DFT results

formula & space group & system & functional & remark & result \\
\hline
CdHfF$_{6}$ & No. 148 & - & PBEsol & - & conduction-band effective mass 0.62 m₀ \\
Bi$_{2}$YInO$_{6}$ & No. 7 & +1.2% (001) biaxial strain & PBEsol & - & theoretical smallest direct gap 3.055 eV \\
C$_{10}$H$_{6}$O$_{2}$ & No. 2 & at p = 0.5 GPa & HSE06+D3 & - & calculated density 1.505 g/cc; ⟨d$_{NN}$⟩ 1.177 Å; avg. NN distance at the O site (2 neighbors) 1.367 Å \\
KCdBiBr$_{6}$ & No. 149 & - & MS2 & - & theoretical smallest direct gap 3.741 eV \\
HgGaSSe & P63mc & - & vdW-DF-cx & - & theoretical band-gap energy 0.0 eV \\
Se$_{3}$Te$_{2}$ & No. 9 & +1.2% (001) biaxial strain & MGGAC & - & conduction-band effective mass 0.52 m₀ \\
ZrTa$_{2}$W$_{8}$ & No. 12 & - & r2SCAN & - & mean atomic volume 17 Å^3/atom \\
GaSCl & No. 156 & - & r2SCAN & doubtful: it includes the strain energy of another functional's geometry & total energy with respect to the R3m structure 0.14 meV/atom \\